DFT results

tantalum oxide Ta2O5 (Cmmm), +2% [010] uniaxial strain, lateral dimensions fixed
functional: PBE
remark: without LO-TO splitting
highest phonon wavenumber at q = 0 (without LO–TO splitting): 778 1/cm